First-principles data

PBEsol predicts that the Zr-doped Σ17(410)[001] symmetric tilt grain boundary in fcc Cu (areal solute density 1/0.79 nm⁻²) (remark: the same calculation in r2SCAN missed its lab check) has a lowest segregation energy, referenced to a substitutional site in bulk Cu (negative values favour segregation) of -1.77 eV. r²SCAN predicts that Sn segregant at the N-terminated Cu(111)/TiN(111) coincidence interface (most compressed Cu site substituted (one solute per 0.66 nm²), 4:3 commensurate cells, misorientation 30°, TiN strains -2.4% and -2.4%) (remark: not checked against measurements; an idealized interface, with no sites tried inside the TiN) has an energy of the segregated solute minus that of the solute on a substitutional site in bulk Cu of 0.57 eV. r²SCAN predicts that Ni at the Cu/TaN coincidence phase boundary, (111) plane of Cu against the N-terminated (0001) plane of WC-type TaN (most open Cu site, solute density 1/0.66 nm⁻², coincidence cell 4:3, twist 30°, ε(TaN) = -0.6%, -0.6%) (remark: not checked against measurements; an idealized interface, with no sites tried inside the TaN) has an energy of the segregated solute minus that of the solute on a substitutional site in bulk Cu of 0.02 eV.